## reduced-density amorphous InGaZnO₄ (ρ = 4.75 g cm⁻³), O atom (bonded to 1 In and 2 Ga; 3.82 Å from the defect) at interstitial H (charge -1; as H on metal; nearest metals In at 1.7 Å, Zn at 2.8 Å, Ga at 3.6 Å and Ga at 3.8 Å)
r2SCAN results
remark: such values missed their lab check; a learned potential made the glass; usually not the lowest form at this charge
C_Q (e²qQ/h) of ¹⁷O: 3.98 MHz
quadrupolar asymmetry parameter η_Q: 0.34

## amorphous SiO₂ surface with 4.1 OH groups per square nanometer, reaction O-H* + GaMe3 → O-GaMe2* + CH4 (first ligand exchange), A_cell = 1.45 nm²
HSE06-D3(BJ)//r²SCAN+rVV10 with a ωB97M-V cluster correction results
remark: not checked against measurements; one patch of a glass that a learned potential made
reactant adsorption energy (negative if bound): -0.78 eV
final-state energy with the by-product desorbed, referenced to the isolated reactants: -1.68 eV
ΔE_rxn from separated reactants to products still adsorbed on the surface: -1.78 eV
volatile by-product desorption energy: 0.10 eV